- non-crystalline In–Ga–Zn oxide with [In]:[Ga]:[Zn] = 1:3:6, O atom (of those within 4 Å) whose 1s level changes most at interstitial H (charge -1): LAK ΔSCF on r2SCAN geometries (remark: not checked against measurements; a learned potential made the glass; some sites include a lasting rearrangement of the glass; most sites probably have a lower form) 1-standard-deviation spread of the O 1s XPS chemical shift over 32 sites 0.47 eV
- amorphous In-Ga-Zn oxide (In:Ga:Zn = 4:1:1), O atom (of those within 4 Å) whose 1s level changes most at an O vacancy holding one H (charge +1): HSE06 ΔSCF on r2SCAN geometries (remark: not checked against measurements; a learned potential made the glass; some sites include a lasting rearrangement of the glass) 1-standard-deviation spread of the O 1s XPS chemical shift over 21 sites 0.40 eV
- a-InGaZnO4 (cooling rate 3 K/ps), O atom (of those within 4 Å) whose 1s level changes most at an O vacancy (charge +2): LAK ΔSCF on r2SCAN geometries (remark: not checked against measurements; a learned potential made the glass; some sites aren't minima in HSE06; some sites include a lasting rearrangement of the glass) 1-standard-deviation spread of the O 1s XPS chemical shift over 38 sites 0.39 eV
- amorphous In-Ga-Zn oxide (In:Ga:Zn = 3:2:1), O atom (of those within 4 Å) whose 1s level changes most at an O vacancy (charge +2): r2SCAN ΔSCF (remark: not checked against measurements; a learned potential made the glass; some sites aren't minima in HSE06; some sites include a lasting rearrangement of the glass) 1-standard-deviation spread of the O 1s XPS chemical shift over 36 sites 0.52 eV
- amorphous oxide of Ga and Zn in the atomic ratio 1:5, hydroxyl's O at interstitial H (charge +1): LAK ΔSCF on r2SCAN geometries (remark: a learned potential made the glass; some sites include a lasting rearrangement of the glass) 1-standard-deviation spread of the O 1s XPS chemical shift over 28 sites 0.43 eV
- amorphous oxide of In and Zn in the atomic ratio 1:2, hydroxyl's O at interstitial H (charge +1): r2SCAN ΔSCF (remark: a learned potential made the glass; some sites aren't minima in HSE06; some sites include a lasting rearrangement of the glass) 1-standard-deviation spread of the O 1s XPS chemical shift over 27 sites 0.40 eV
- non-crystalline In–Ga–Zn oxide with [In]:[Ga]:[Zn] = 3:1:1, O atom (of those within 4 Å) whose 1s level changes most at an O vacancy holding one H (charge -1; with two electrons trapped on metals): HSE06 ΔSCF on r2SCAN geometries (remark: not checked against measurements; a learned potential made the glass; most sites may ionize in a larger cell; some sites aren't minima in HSE06; some sites include a lasting rearrangement of the glass; most sites are probably less stable than at charge +1) 1-standard-deviation spread of the O 1s XPS chemical shift over 30 sites 0.52 eV